DFT results

* β-Si3N4(0001) surface terminated with 6.0 F and 6.0 NH per nm², ligand transfer F* + Al(CH3)3 → CH3* + AlF(CH3)2, which hands CH3 to a top Si atom (originally bonded to 3 N and 1 F), surface unit cell of 1.50 nm²: ωB97M-V//r2SCAN+rVV10 with a CCSD(T) cluster correction (remark: r2SCAN+rVV10 missed its lab check on barriers; a higher saddle may lie on the way) activation barrier relative to the adsorbed state 1.53 eV, ETS − E_separated reactants 0.79 eV, barrier for the reverse step, starting from the adsorbed products 1.75 eV, overall energy barrier, desorption included (largest energy rise from any state to any later state) 1.53 eV
* Gd-doped wurtzite AlN with Gd on 33.3% of cation sites, (0001) film, -2% biaxial strain, one Al32Gd16N48 SQS, single-domain: r2SCAN+rVV10 (remark: not checked against measurements) piezoelectric coefficient e33 1.31 C/m², piezoelectric coefficient e31 -0.86 C/m², piezoelectric coefficient e15 -0.68 C/m², e31,f -1.48 C/m²
* ionization equilibrium [WO2(OH)(H2O)3]⁺ ⇌ H⁺ + [WO2(OH)2(H2O)2] in aqueous media: ωB97M-V/SMD//B3LYP-D4 with 12 explicit outer waters plus a DLPNO-CCSD(T) correction found without them (remark: the same calculation in ωB97M-V/SMD missed its lab check; the method's mean absolute error on like measurements is 1.9 log units) acid ionization constant (pK_a) at 25 °C 2.6
* gaseous YH3, name: yttrium trihydride: ωB97M-V//ωB97X-D3(BJ) energy change of the cation on relaxation from the neutral geometry (with rearrangement) -2.29 eV, energy of the optimised anion relative to the vertically formed anion -0.19 eV
* beta-gallium oxide, Ga interstitial (Ga_i), charge +2, spin 1/2, about Cs symmetry, nucleus: O with 3 Ga at 1.84 to 1.94 Å, 4.53 Å from the atom with the most spin, mean of 2 alike: HSE06 (remark: this charge is never the stable one) isotropic ¹⁷O hyperfine constant A_iso -4.02 MHz, anisotropic ¹⁷O hyperfine coupling constant b (A∥ = a + 2b) -0.29 MHz, quadrupolar coupling constant χ of oxygen-17 5.32 MHz, electric field gradient asymmetry parameter 0.39, local spin population from Voronoi analysis 0.002 electrons, spin-up minus spin-down p occupation in the atom's PAW sphere 0.001 electrons
* Σ3 [1-10] asymmetric tilt grain boundary joining (11-1) and (-1-15) grain faces in CsCl-type IrAl: r²SCAN minimum Al-Al distance 2.65 Å, d_min(Al-Ir) 2.47 Å, minimum Ir-Ir distance 2.69 Å
* H-covered 4H-SiC(000-1) with bilayer steps, reaction SiCl2(g) + H* → SiHCl2* (insertion in a surface bond) at a surface Si atom at a step's edge, 2.62 nm² cell: r2SCAN+rVV10 d(Si–Si) at the TS (bond formed) 2.47 Å, transition-state interatomic distance of the Si–H bond made in the reaction 1.60 Å, R(Si-H) in the transition-state geometry, bond broken 1.98 Å, lower bound on the imaginary mode frequency at the first-order saddle point 369 cm^-1
* SiClOH_ads → OH_ads + SiCl_ads step on the Ru/Si-terminated surface of CsCl-type RuSi(110): harmonic transition-state theory on RPBE//rev-vdW-DF2 log₁₀ of the forward rate constant kf (s⁻¹) at 200 °C -0.8, log₁₀ of the forward rate constant kf (s⁻¹) at 300 °C 1.5, log₁₀ of the forward rate constant kf (s⁻¹) at 400 °C 3.1, log10 of the reverse rate coefficient in s⁻¹ per surface site at 300 °C, for unit coverages of the reacting species 7.5
* gaseous InMe3(NHMe2)⁺, doublet, cation of: (dimethylamine)trimethylindium: ωB97X-D3(BJ) max Hirshfeld ρ_spin on one CH₃ ligand 0.80, Hirshfeld spin population on the dimethylamine ligand 0.01
* single gold adatom at the B-type step edge, with its triangular microfacet, on copper (111): PBEsol (remark: the same calculation in r2SCAN+rVV10 missed its lab check on metal adatoms) step-foot adsorption energy, E_ads = E(slab+atom) − E(slab) − E(atom) -4.022 eV
* amorphous phase of Zn2SiO4, reaction Si-O + H2O → Si-OH + H-O of one molecule with one Si-O bond, at a 1.62 Å scissile bond chosen as representative, where the attacked silicon has 4 O ligands and the leaving oxygen binds 1 Si and 2 Zn at 120° and 141° to the bond: r2SCAN+rVV10 (remark: barely checked against measurements; a learned potential made the glass; other bonds change too; probably about 0.2 eV too low, to judge by coupled cluster on molecules; the search is unsure in glasses with a metal; the highest of 2 saddles; includes the molecule's move from another atom, where it may react more easily; the attacked bond doesn't fully break) activation barrier ΔE‡ referenced to the molecule's most stable precursor state at the bond 0.55 eV
* 2×1 dimer-reconstructed (100) face of Si0.5Ge0.5, with one Cl bonded to each dimer atom, once it has adsorbed 6.5 × 10¹⁴ O cm⁻², removal of one surface atom as GeCl(g), surface unit cell of 1.23 nm²: rev-vdW-DF2//r2SCAN+rVV10 (remark: not checked against measurements; a rebuilt layer, which a real surface needn't reach; an upper bound; one random arrangement of the alloy) E_removal (easiest site found, any ligands from the surface) 2.26 eV